DFT (r2SCAN) run on MgY2Cu2(100) slab [P4/mbm], 11.4-Å-thick slab finished: mean NN distance = 2.747 Å, film thickness (nucleus to nucleus) = 9.947 Å, closest atom–atom distance = 2.569 Å
DFT (r2SCAN) run on NiCuAl2(110) slab [Fm-3m], 8.2-Å-thick slab finished: mean NN distance = 2.473 Å, film thickness (nucleus to nucleus) = 6.315 Å, closest atom–atom distance = 2.416 Å
DFT (r2SCAN) run on LuIrAl(10-10) slab [P-62m], 12.0-Å-thick slab finished: mean NN distance = 2.645 Å, film thickness (nucleus to nucleus) = 10.72 Å, closest atom–atom distance = 2.517 Å
DFT (PBEsol) run on Ti3Co2Cu, (110) film, about 8 Å thick, with Rh for the outermost Co finished: mean NN distance = 2.527 Å, thickness excluding van der Waals radii = 6.565 Å, first-neighbor distance from a substitutional site to the film's host atoms = 2.510 Å
DFT (PBEsol) run on Mg2Sc2MnS6, (110) film, about 10 Å thick (on the ordered crystal's own axes), with O for the outermost S finished: mean NN distance = 2.277 Å, thickness excluding van der Waals radii = 8.731 Å, first-neighbor distance from a substitutional site to the film's host atoms = 1.914 Å
DFT (PBEsol) run on Mg2Er [P63/mmc], (10-10) surface, 5.3 Å film finished: mean NN distance = 3.114 Å, film thickness (nucleus to nucleus) = 3.794 Å, closest atom–atom distance = 2.929 Å
DFT (r2SCAN) run on Rh8Pd(100) slab [I4/mmm], 8.0-Å-thick slab finished: mean NN distance = 2.573 Å, film thickness (nucleus to nucleus) = 6.463 Å, closest atom–atom distance = 2.523 Å
r²SCAN+rVV10 run on LiCrBr4 [P2/m], sheet, 2 layers finished: mean NN distance = 2.530 Å, thickness excluding van der Waals radii = 8.975 Å, mean interlayer distance = 6.082 Å
DFT (PBEsol) run on LiO2(001) slab [Pbca], 11.0-Å-thick slab finished: mean NN distance = 1.552 Å, film thickness (nucleus to nucleus) = 9.834 Å, closest atom–atom distance = 1.333 Å
DFT (r2SCAN) run on Pd5Ag4(100) slab [I4/mmm], 12.6-Å-thick slab finished: mean NN distance = 2.768 Å, film thickness (nucleus to nucleus) = 11.39 Å, closest atom–atom distance = 2.729 Å
DFT (r2SCAN) run on Te(311) slab [Pm-3m], 9.5-Å-thick slab finished: mean NN distance = 2.873 Å, film thickness (nucleus to nucleus) = 8.684 Å, closest atom–atom distance = 2.813 Å
DFT (PBEsol) run on RuTlF6(11-20) slab [R-3m], 3.8-Å-thick slab finished: mean NN distance = 1.979 Å, film thickness (nucleus to nucleus) = 2.599 Å, closest atom–atom distance = 1.864 Å